Computed values

According to RPBE ΔSCF on r²SCAN+rVV10 geometries, a C atom (bonded to H, 2 C and Hf; one of 5 alike) of intact adsorbed HfCp(NMe2)3 on bare NiAl(110) (coverage 1.08 per nm²) (remark: not checked against measurements; the hole is probably overscreened in this small cell; a charge-transfer final state, so the main line may lie higher) has a core-level C 1s binding-energy shift (relative to C bonded to H, 2 C and Hf in gaseous HfCp(NMe2)3, after adding the adsorbate-free surface's work function) of 0.19 eV.
At the r²SCAN+rVV10//rev-vdW-DF2 level, CHNC* dissociation into CH* and CN* on the Al/Ru-terminated RuAl(110) surface (remark: not checked against measurements; the slab's lower magnetic state isn't used) shows a reaction energy (each species adsorbed separately) of -1.20 eV.
At the rev-vdW-DF2 level, NH2 adsorbed on Ir(111) precovered with 1.9 hfac per nm² (1.61 nm² cell, hfac: hexafluoroacetylacetonate) (remark: the layer rearranges into a higher form than its reference, and a lower one may exist) shows a shortest bond from adsorbate N to surface Ir of 2.09 Å and a N-H bond length within the adsorbate of 1.03 Å.
At the r²SCAN on HSE06 geometries level, the hydrogen interstitial next to a gallium vacancy defect in GaP (charge -1, spin 1/2, about Cs symmetry, nucleus: P with 4 Ga at 2.36 to 2.38 Å, 3.8 Å from the atom with the most spin) (remark: the isotropic part lacks core polarization) shows an isotropic ³¹P hyperfine coupling a of 39.9 MHz and an axial ³¹P hyperfine coupling b (A∥ = a + 2b) of 16.0 MHz.
According to hybrid DFT (HSE06), tellurium at the sulfur position in B1 PbS (remark: this method missed its lab check) has an only stable charge of 0.00 e.
According to G0W0@ωB97X-D3(BJ)//ωB97X-D3(BJ), gaseous PO2I (name: iododioxophosphorus) has a binding energy of occupied level 1 (counted from the highest, with levels of like energy grouped) of 11.1 eV, a binding energy of occupied level 2 (counted from the highest, with levels of like energy grouped) of 11.5 eV, a binding energy of occupied level 3 (counted from the highest, with levels of like energy grouped) of 12.5 eV, a binding energy of occupied level 4 (counted from the highest, with levels of like energy grouped) of 12.9 eV, a binding energy of occupied level 5 (counted from the highest, with levels of like energy grouped) of 13.0 eV and a binding energy of occupied level 6 (counted from the highest, with levels of like energy grouped) of 15.2 eV.
According to rev-vdW-DF2, CH₂OH on Ru(0001) precovered with C6H10 (2,3-dimethylbutadiene) at 1.3 per nm² (1.59 nm² cell, dmbd: 2,3-dimethylbutadiene) (remark: this method missed its lab check on clean surfaces; the clean surface's cell may differ in width) has a change in adsorption energy from the clean surface (positive if weaker) of 0.14 eV.
At the r²SCAN+rVV10 level, a single Sb atom adsorbed at a close-packed step of Cu(100) shows a distance to the nearest Cu atom (at the step's foot) of 2.59 Å, a Bader charge (at the step's foot) of -0.03 e and a magnitude of its Hirshfeld spin moment (at the step's foot) of 0.00 μB.
According to DFT (PBEsol), a 6-atom Al cluster on α-cristobalite SiO2(101) with 2.4 OSiMe3 and 2.4 OH per nm² (unreacted with the surface) (remark: the same calculation in r2SCAN+rVV10 missed its lab check; may include a change of the surface itself; an atom lies within the surface; rests on an intact structure that is metastable against reacting with the surface; the flat form isn't level) has an energy of the heaped or upright form less the flat-lying form of -0.96 eV.
According to r²SCAN+rVV10, F-adsorbed W(100) (θ = 20.0 F/nm², initially adsorbate-free surface) (lateral cell area of 0.80 nm²) (remark: a rebuilt layer, which a real surface needn't reach; r2SCAN+rVV10's magnetism here may be an artefact) has a number of broken back bonds in the cell of 6.
At the level of a mean-field microkinetic model on rev-vdW-DF2 (worse than guessing on published processes), thermal ALD of MoSi2 on Mo/Si-terminated tetragonal MoSi2(110) from MoOCl4, then SiCl4, then H2 (doses: 10 Pa for 2 s then 100 Pa for 10 s then 100 Pa for 10 s, with 5 s purges) (remark: this model missed its lab check; no growth of MoSi2; that may be false, as this functional puts deposition too far uphill) shows a net Mo growth per cycle (400 °C) of 0.00 atoms/nm² and a net Si growth per cycle (400 °C) of 0.00 atoms/nm².
According to r²SCAN with HSE06 band edges, nickel at the aluminum position in cubic Ga₇AlAs₈ [F4̄3m] (alloy with an ordered atomic arrangement) (remark: this method missed its lab check) has a highest stable charge of 0.00 e.
At the HISS level, Mn on Si's site in 3C-SiC [F-43m] (net spin 4 μB at charge -1 and 5 μB at charge -2) shows a mass-weighted displacement ΔQ between the charge states (-1/-2) of 0.69 amu^½ Å and a largest displacement of an atom between the charge states (-1/-2) of 0.08 Å.
At the r²SCAN+rVV10 level, MoS2 [P63/mmc] (2H polytype, in shear on (0001) along [2-1-10], other stresses relaxed) shows a distance between the Mo-S neighbours that the load stretches most (at 7.9% shear strain) of 2.405 Å, a distance between the Mo-S neighbours that the load stretches most (at 8.8% shear strain) of 2.405 Å and a distance between the Mo-S neighbours that the load stretches most (at 10.5% shear strain) of 2.405 Å.
According to ωB97X-D3(BJ), the gas-phase protolysis WCl4I2 + HI → WCl3I3 + HCl has a reaction entropy at 298 K and 1 bar of 10.4 J/(mol K) and a zero-point contribution to the reaction enthalpy of 1.7 kJ/mol.
At the B3LYP-D4/C-PCM level, the third transition state in the aqueous cleavage of the Si-O bond of Si(CH3)2(OH)-OSiH3 (a cluster model of a low-k organosilicate) by H2PO4⁻ (3 further explicit waters, etchant at 1 mol/L, associative path; at this point: Si-O breaks) shows a Si-O distance (bond to the leaving group) of 2.577 Å and a magnitude of the imaginary frequency of 78 cm-1.